First-principles data

Crystal	Space group	System	Functional	Remark	Result
monoclinic AlV3O9	#15	Al monovacancy (v(Al))	r²SCAN with HSE06 band edges	-	number of unpaired spins in charge state +3 0.00; number of unpaired spins in charge state +2 1; number of unpaired spins in charge state +1 0.00; number of unpaired spins in charge state 0 1; number of unpaired spins in charge state -1 0.00; number of unpaired spins in charge state -3 0.00
tetragonal BaMgO2	#129	N at the O position (N(O)), on the 2c site with fractional coordinates (0.25, 0.25, 0.66)	r²SCAN with HSE06 band edges	-	number of unpaired spins in charge state +1 2; number of unpaired spins in charge state 0 1; number of unpaired spins in charge state -1 0.00
CaTe2	Pa-3	N on Te's site	r²SCAN+rVV10 with HSE06 band edges	-	number of unpaired spins in charge state +1 2; number of unpaired spins in charge state 0 1; number of unpaired spins in charge state -1 0.00
Mg6ZrO8	Fm-3m	interstitial Zr	r²SCAN with HSE06 band edges	further charges may be stable; The perfect crystal gains by a distortion that a defect or a carrier set off in another calculation, so it is probably unstable at 0 K, and these numbers are for the undistorted form	number of unpaired spins in charge state +4 0.00; number of unpaired spins in charge state +3 1; number of unpaired spins in charge state +2 2; number of unpaired spins in charge state +1 3; number of unpaired spins in charge state 0 2
cubic Ba2GaNbO6	#225	H interstitial (H(i))	r²SCAN with HSE06 band edges	-	number of unpaired spins in charge state +1 0.00; number of unpaired spins in charge state 0 1; number of unpaired spins in charge state -1 0.00
monoclinic BiMgVO5	#14	Mg monovacancy (v(Mg))	r²SCAN with HSE06 band edges	further charges may be stable	number of unpaired spins in charge state +3 1; number of unpaired spins in charge state +2 2; number of unpaired spins in charge state -1 1; number of unpaired spins in charge state -2 0.00
monoclinic Sr2V2O7	#12	Mo at the vanadium position (Mo(V))	r²SCAN with HSE06 band edges	-	number of unpaired spins in charge state +1 0.00; number of unpaired spins in charge state 0 1
orthorhombic BaZn2Si2O7	#63	Li at the Zn position (Li(Zn))	r²SCAN with HSE06 band edges	further charges may be stable	number of unpaired spins in charge state 0 1; number of unpaired spins in charge state -1 0.00